Calculated properties

Formula  Space group  Method  Calculated band gap [eV]
InGaSiSe2  P3m1  HSE06 hybrid DFT  1.4
Be2 Cu1 In1 Se4  I-42m, tetragonal  HSE06 hybrid DFT  2.2
Ba1 Cs1 P1  Pbcn, orthorhombic  DD-r2SCANH with spin-orbit coupling  2.3
ordered Ba3V2Se0.5S7.5  Cc, monoclinic  HSE06 hybrid DFT  2.5